First-principles data

formula	symmetry	system	functional	remark	result
LiInCu4	F-43m	-	PBEsol	without LO-TO splitting	ω_max(Γ) 323 cm^-1
PbTe2	Pnnm	-	LC-ωPBE	-	calculated Eg 4.71 eV
Ca5Bi2O2	#123	-	HSE06	-	calculated Eg 1.32 eV
ZrTi3Si4	Cm	-	PET-MAD-S 1.6 (machine-learned potential)	-	incompressibility 138 GPa
NaBa2AgBr6	R3	-	r2SCAN	doubtful: two programs disagree under PBEsol	length of lattice vector c 19.91 angstrom
MgHgO2	#166	-	r2SCAN	doubtful: two programs disagree under PBEsol	shortest O–neighbor distance in the first coordination shell 1.996 angstrom
Sr2Hg4AlInSi2	#5	-	r2SCAN	-	volumetric mass density 8.130 g cm⁻³; avg. NN distance rNN 2.788 angstrom; unit-cell edge length a 6.396 angstrom; unit-cell edge length b 11.70 angstrom; length of lattice vector c 6.424 angstrom; cell angle beta (conventional cell) 92.44 deg
CaLi2Zn2	I4/mmm	-	PBEsol	-	volume 19.7 A^3/atom
TiInSi	#63	-	r2SCAN	-	volumetric mass density 6.057 g cm⁻³; avg. NN distance rNN 2.658 angstrom; unit-cell edge length a 3.859 angstrom; unit-cell edge length b 14.15 angstrom; length of lattice vector c 3.832 angstrom; average nearest-neighbor distance at the 12-coordinate In site 3.042 angstrom
In2GaN3	I-4m2	-	PET-OMat-S (machine-learned potential)	-	formation energy -0.10 eV atom⁻¹
PbNbO3	Pm-3m	on the lattice of BaNbO3	MACE-MPA-0 (machine-learned potential)	without LO-TO splitting	ω_max(Γ) 371 cm^-1
Sr3OSe2	#164	-	LDA	-	formation energy -2.31 eV atom⁻¹
Mn2NiPt9	P-3m1	-	PBEsol	-	net magnetic moment μ 0.78 μB per atom
Ca3PN3	P4/mmm	on the lattice of Ca3BN3	HSEsol	-	lowest optical phonon frequency at Γ (imaginary shown as negative) -642.6 cm^-1
TiVGe	#129	-	MS0	-	average DOS within approximately ±0.2 eV of the Fermi level 0.526 states/eV per atom
InGaAlN3	#156	ε_biax = -3% in the (11-20) plane	r2SCAN	-	ΔE vs. the undeformed cell 27.01 meV atom⁻¹; average in-plane stress (tensile positive) -11.50 GPa